HfZr₂InB (P4/mmm, no. 123) by DFT (r2SCAN) → In 5p PDOS per atom integrated over occupied states 2.6, DOS-weighted average of E − E_F over occupied In 5p states -2.12 eV, B 2p PDOS per atom integrated over occupied states 2.6, DOS-weighted average of E − E_F over occupied B 2p states -2.49 eV
NdTa₃O₉ (P2₁/m, no. 11) by DFT (r2SCAN) → Nd 5d PDOS per atom integrated over occupied states 1.1, mean energy of the filled neodymium 5d states measured from the valence band edge -2.77 eV, Ta 5d PDOS per atom integrated over occupied states 2.3, mean energy of the filled tantalum 5d states measured from the valence band edge -3.51 eV, O 2p PDOS per atom integrated over occupied states 4.9, mean energy of the filled oxygen 2p states measured from the valence band edge -2.14 eV
Li₄CoSiO₆ (C2, no. 5) by r2SCAN+U → Co 3d PDOS per atom integrated over occupied states 7.0, mean energy of the filled cobalt 3d states measured from the valence band edge -3.39 eV, Si 3p PDOS per atom integrated over occupied states 0.8, mean energy of the filled silicon 3p states measured from the valence band edge -4.89 eV, O 2p PDOS per atom integrated over occupied states 5.1, mean energy of the filled oxygen 2p states measured from the valence band edge -2.81 eV
LiN (Immm, no. 71) by DFT (r2SCAN) → N 2p PDOS per atom integrated over occupied states 3.8, DOS-weighted average of E − E_F over occupied N 2p states -6.02 eV
MnFeCoGe (F4̄3m, no. 216) by DFT (r2SCAN) → Mn 3d PDOS per atom integrated over occupied states 5.9, DOS-weighted average of E − E_F over occupied Mn 3d states -2.42 eV, Fe 3d PDOS per atom integrated over occupied states 6.8, DOS-weighted average of E − E_F over occupied Fe 3d states -2.63 eV, Co 3d PDOS per atom integrated over occupied states 7.9, DOS-weighted average of E − E_F over occupied Co 3d states -2.49 eV
ScCuZn₄ (Pmma, no. 51) by DFT (r2SCAN) → Sc 3d PDOS per atom integrated over occupied states 2.2, DOS-weighted average of E − E_F over occupied Sc 3d states -1.63 eV, Cu 3d PDOS per atom integrated over occupied states 9.8, DOS-weighted average of E − E_F over occupied Cu 3d states -3.59 eV, Zn 3d PDOS per atom integrated over occupied states 10, DOS-weighted average of E − E_F over occupied Zn 3d states -7.44 eV
Y₅Sb₄S (Immm, no. 71) by r2SCAN+rVV10 → Y 4d PDOS per atom integrated over occupied states 2.0, DOS-weighted average of E − E_F over occupied Y 4d states -3.18 eV, Sb 5s PDOS per atom integrated over occupied states 1.5, DOS-weighted average of E − E_F over occupied Sb 5s states -9.63 eV, Sb 5p PDOS per atom integrated over occupied states 3.9, DOS-weighted average of E − E_F over occupied Sb 5p states -2.75 eV
MoMn2Pd9 (P4/mmm) by DFT (r2SCAN) → Mo 4d PDOS per atom integrated over occupied states 5.0, DOS-weighted average of E − E_F over occupied Mo 4d states -3.12 eV, Mn 3d PDOS per atom integrated over occupied states 5.4, DOS-weighted average of E − E_F over occupied Mn 3d states -2.95 eV, Pd 4d PDOS per atom integrated over occupied states 9.3, DOS-weighted average of E − E_F over occupied Pd 4d states -2.92 eV
RbKPt2O4 (Amm2) by DFT (r2SCAN) → Rb 4p PDOS per atom integrated over occupied states 6.0, mean energy of the filled rubidium 4p states measured from the valence band edge -10.28 eV, K 3p PDOS per atom integrated over occupied states 6.0, mean energy of the filled potassium 3p states measured from the valence band edge -13.32 eV, Pt 5d PDOS per atom integrated over occupied states 8.0, mean energy of the filled platinum 5d states measured from the valence band edge -2.90 eV
RhPdSn (P63/mmc) by DFT (r2SCAN) → Rh 4d PDOS per atom integrated over occupied states 8.5, DOS-weighted average of E − E_F over occupied Rh 4d states -2.38 eV, Pd 4d PDOS per atom integrated over occupied states 9.3, DOS-weighted average of E − E_F over occupied Pd 4d states -2.88 eV, Sn 5s PDOS per atom integrated over occupied states 1.3, DOS-weighted average of E − E_F over occupied Sn 5s states -8.26 eV
Zr₂Rh₃Ga₉ (Cmcm, no. 63) by DFT (r2SCAN) → Zr 4d PDOS per atom integrated over occupied states 3.1, DOS-weighted average of E − E_F over occupied Zr 4d states -2.78 eV, Rh 4d PDOS per atom integrated over occupied states 8.4, DOS-weighted average of E − E_F over occupied Rh 4d states -3.53 eV, Ga 4s PDOS per atom integrated over occupied states 1.0, DOS-weighted average of E − E_F over occupied Ga 4s states -7.53 eV
Cu2MnSnTe4 (I-42m) by r2SCAN+rVV10 → Cu 3d PDOS per atom integrated over occupied states 9.8, mean energy of the filled copper 3d states measured from the valence band edge -2.33 eV, Mn 3d PDOS per atom integrated over occupied states 5.4, mean energy of the filled manganese 3d states measured from the valence band edge -3.60 eV, Sn 5s PDOS per atom integrated over occupied states 1.4, mean energy of the filled tin 5s states measured from the valence band edge -8.31 eV
NH₄PO₂F₂ (Pnma, no. 62) by r2SCAN+rVV10 → N 2p PDOS per atom integrated over occupied states 4.2, mean energy of the filled nitrogen 2p states measured from the valence band edge -6.16 eV, H 1s PDOS per atom integrated over occupied states 0.4, mean energy of the filled hydrogen 1s states measured from the valence band edge -6.33 eV, P 3p PDOS per atom integrated over occupied states 1.1, mean energy of the filled phosphorus 3p states measured from the valence band edge -4.59 eV
LiYCuIn (F4̄3m, no. 216) by DFT (r2SCAN) → In 5p PDOS per atom integrated over occupied states 2.9, DOS-weighted average of E − E_F over occupied In 5p states -2.02 eV
Y₂Pd₄ZnSn₃ (P4̄m2, no. 115) by DFT (r2SCAN) → Y 4d PDOS per atom integrated over occupied states 2.0, DOS-weighted average of E − E_F over occupied Y 4d states -2.08 eV, Pd 4d PDOS per atom integrated over occupied states 9.3, DOS-weighted average of E − E_F over occupied Pd 4d states -3.39 eV, Zn 3d PDOS per atom integrated over occupied states 10, DOS-weighted average of E − E_F over occupied Zn 3d states -7.25 eV
BaPtSi₂ (Cmcm, no. 63) by DFT (r2SCAN) → Ba 5p PDOS per atom integrated over occupied states 6.0, DOS-weighted average of E − E_F over occupied Ba 5p states -12.97 eV, Pt 5d PDOS per atom integrated over occupied states 9.0, DOS-weighted average of E − E_F over occupied Pt 5d states -3.96 eV, Si 3p PDOS per atom integrated over occupied states 3.1, DOS-weighted average of E − E_F over occupied Si 3p states -2.99 eV
Sr₂Ni₂As₂N (C2/m, no. 12) by DFT (r2SCAN) → Ni 3d PDOS per atom integrated over occupied states 8.7, DOS-weighted average of E − E_F over occupied Ni 3d states -2.49 eV, As 4s PDOS per atom integrated over occupied states 1.7, DOS-weighted average of E − E_F over occupied As 4s states -11.33 eV, As 4p PDOS per atom integrated over occupied states 4.2, DOS-weighted average of E − E_F over occupied As 4p states -3.30 eV
Mn₂Ni₉As (P4/mmm, no. 123) by DFT (r2SCAN) → As 4p PDOS per atom integrated over occupied states 3.8, DOS-weighted average of E − E_F over occupied As 4p states -5.66 eV
Cs3Te22 (I4/m) by r2SCAN+rVV10 → Cs 5p PDOS per atom integrated over occupied states 6.0, DOS-weighted average of E − E_F over occupied Cs 5p states -8.45 eV, Te 5s PDOS per atom integrated over occupied states 1.9, DOS-weighted average of E − E_F over occupied Te 5s states -10.96 eV, Te 5p PDOS per atom integrated over occupied states 4.1, DOS-weighted average of E − E_F over occupied Te 5p states -2.53 eV
Na₃FeSiO₄(CO₃) (P2₁/m, no. 11) by r2SCAN+U → Fe 3d PDOS per atom integrated over occupied states 5.6, mean energy of the filled iron 3d states measured from the valence band edge -5.49 eV, Si 3p PDOS per atom integrated over occupied states 0.9, mean energy of the filled silicon 3p states measured from the valence band edge -3.79 eV, C 2p PDOS per atom integrated over occupied states 1.4, mean energy of the filled carbon 2p states measured from the valence band edge -6.12 eV
USn₂Cl₈ (C2/m, no. 12) by r2SCAN+rVV10 → U 6d PDOS per atom integrated over occupied states 2.1, U 5f PDOS per atom integrated over occupied states 2.8, mean energy of the filled uranium 5f states measured from the valence band edge -0.86 eV, Sn 5s PDOS per atom integrated over occupied states 1.9, mean energy of the filled tin 5s states measured from the valence band edge -5.22 eV, Sn 5p PDOS per atom integrated over occupied states 1.3
GdBi₂O₄Cl (P4/mmm, no. 123) by DFT (r2SCAN) → Gd 5d PDOS per atom integrated over occupied states 1.1, mean energy of the filled gadolinium 5d states measured from the valence band edge -2.83 eV, Gd 4f PDOS per atom integrated over occupied states 7.1, mean energy of the filled gadolinium 4f states measured from the valence band edge -2.25 eV, Bi 6s PDOS per atom integrated over occupied states 1.7, mean energy of the filled bismuth 6s states measured from the valence band edge -8.22 eV
NbVCo2Sn2 (Pm) by DFT (r2SCAN) → Sn 5s PDOS per atom integrated over occupied states 1.3, mean energy of the filled tin 5s states measured from the valence band edge -7.69 eV, Sn 5p PDOS per atom integrated over occupied states 3.0, mean energy of the filled tin 5p states measured from the valence band edge -2.67 eV
Fe3Co (Cmcm) by DFT (r2SCAN) → Fe 3d PDOS per atom integrated over occupied states 6.8, DOS-weighted average of E − E_F over occupied Fe 3d states -2.52 eV, Co 3d PDOS per atom integrated over occupied states 7.8, DOS-weighted average of E − E_F over occupied Co 3d states -2.59 eV